First-principles data

ZrCu2Rb2S4 (P42/mcm, #132) by r²SCAN → density 3.91 g/cc, energy above the lowest-energy combination of other phases 50 meV per atom, atomisation energy per atom 4.22 eV/atom
Fe2Mn3La3O12 (P1, #1) by r²SCAN → density 6.38 g/cc, energy above the lowest-energy combination of other phases 51 meV per atom, atomisation energy per atom 5.87 eV/atom
BaCs4S3 (Pm, #6), spin polarization neglected by r²SCAN → density 3.79 g/cc, atomisation energy per atom 3.15 eV/atom
thallium bismuth diselenide (TlBiSe2) (R-3m, #166) by r2SCAN+rVV10 → density 8.05 g/cc, energy above the lowest-energy combination of other phases -61 meV per atom, atomisation energy per atom 3.08 eV/atom
MgCuSb (Pnma) by r²SCAN → density 5.94 g/cc, energy above the lowest-energy combination of other phases 91 meV per atom, atomisation energy per atom 2.96 eV/atom, N(EF) 0.09 per eV per atom
ThMg4Cu3O12 (Im-3, #204) by r²SCAN → density 5.66 g/cc, energy above the lowest-energy combination of other phases 189 meV per atom, atomisation energy per atom 4.79 eV/atom, N(EF) 0.19 per eV per atom
BaPO3 (P63mc, #186) by GGA-PBE → density 4.16 g/cc, energy above the lowest-energy combination of other phases 72 meV per atom, atomisation energy per atom 5.59 eV/atom
Rh3Fe5O12 (P1, #1) by r2SCAN+U → density 6.24 g/cc, energy above the lowest-energy combination of other phases 35 meV per atom
scheelite-type potassium tetraoxotechnetate(VII) (I41/a, #88) by r²SCAN → density 3.31 g/cc, energy above the lowest-energy combination of other phases -157 meV per atom, atomisation energy per atom 4.93 eV/atom
BiNiLa (F-43m, #216) by r²SCAN → density 8.96 g/cc, energy above the lowest-energy combination of other phases 115 meV per atom, atomisation energy per atom 4.38 eV/atom
ZrTiB4 (Pmmm) by r²SCAN → density 5.34 g/cc, energy above the lowest-energy combination of other phases 40 meV per atom, atomisation energy per atom 6.91 eV/atom, N(EF) 0.12 per eV per atom
cobalt(II) chromate (CoCrO4) (Cmcm, #63) by r²SCAN → density 4.17 g/cc, atomisation energy per atom 4.91 eV/atom; vs observed: CoCrO4 (phase not stated): density = 4 g/cm³ (298 K)
VHfF8 (Cmmm, #65) by r2SCAN+rVV10 → density 5.19 g/cc, energy above the lowest-energy combination of other phases 75 meV per atom, atomisation energy per atom 5.42 eV/atom
CrRb2H4 (P4/mmm, #123) by r²SCAN → density 2.48 g/cc, energy above the lowest-energy combination of other phases 106 meV per atom, atomisation energy per atom 2.21 eV/atom
MnCa3SrO5 (Cm, #8) by r2SCAN+U → density 4.10 g/cc, energy above the lowest-energy combination of other phases 46 meV per atom
Rh2TaB2 (P31, #144), spin polarization neglected by GGA-PBE → density 10.92 g/cc, atomisation energy per atom 6.68 eV/atom, N(EF) 0.51 per eV per atom
zinc gallium oxide spinel by r²SCAN → density 6.18 g/cc, energy above the lowest-energy combination of other phases -54 meV per atom, atomisation energy per atom 4.66 eV/atom; vs observed: density = 6.1544 g/cm³
ScMn2H4 (I41/a) by r²SCAN → density 4.39 g/cc, energy above the lowest-energy combination of other phases 81 meV per atom, atomisation energy per atom 3.11 eV/atom, N(EF) 0.27 per eV per atom
NaLaRu2O6 (R32) by r²SCAN → density 6.54 g/cc, energy above the lowest-energy combination of other phases 24 meV per atom, atomisation energy per atom 5.40 eV/atom, N(EF) 0.30 per eV per atom
Cs2BF4Cl (I4/mcm, #140) by GGA-PBEsol → density 3.55 g/cc
MnN4H8Cl2 (C2/m) by r2SCAN+rVV10 → density 2.19 g/cc, energy above the lowest-energy combination of other phases 145 meV per atom, atomisation energy per atom 3.45 eV/atom
Cs2NbOBr5 (P4/nmm) by r²SCAN → density 4.10 g/cc, energy above the lowest-energy combination of other phases -9 meV per atom, atomisation energy per atom 3.73 eV/atom
AlFeNaF7 (Imma, #74) by r2SCAN+U → density 2.92 g/cc, energy above the lowest-energy combination of other phases 35 meV per atom
Rh2PtO4 (Pmn21, #31) by r²SCAN → density 9.54 g/cc, energy above the lowest-energy combination of other phases 180 meV per atom, atomisation energy per atom 4.63 eV/atom, N(EF) 0.34 per eV per atom
ordered Na0.5Li0.5CrS2 (Imma, #74) by r²SCAN → density 3.25 g/cc, energy above the lowest-energy combination of other phases 32 meV per atom, atomisation energy per atom 3.93 eV/atom
AcBC2N2 (P21/m) by GGA-PBEsol → density 6.12 g/cc, N(EF) 0.02 per eV per atom
NaPd2H2 (P-3m1) by r²SCAN → density 7.12 g/cc, atomisation energy per atom 2.99 eV/atom, N(EF) 0.199 per eV per atom
GdLiCl4 (I41/a, #88) by GGA-PBE → density 3.61 g/cc, energy above the lowest-energy combination of other phases 26 meV per atom, atomisation energy per atom 3.99 eV/atom
ScSrO2F (Cmcm, #63) by r2SCAN+rVV10 → density 4.61 g/cc, atomisation energy per atom 6.26 eV/atom
TiTl2Cl6 (Fm-3m, #225) by r2SCAN+rVV10 → density 4.86 g/cc, energy above the lowest-energy combination of other phases -81 meV per atom, atomisation energy per atom 3.62 eV/atom
matlockite-type calcium bromide fluoride by r2SCAN+rVV10 → density 3.89 g/cc, energy above the lowest-energy combination of other phases -42 meV per atom, atomisation energy per atom 4.86 eV/atom
FeYN2 (I-42d, #122) by r2SCAN+rVV10 → density 5.50 g/cc, energy above the lowest-energy combination of other phases 220 meV per atom, atomisation energy per atom 5.60 eV/atom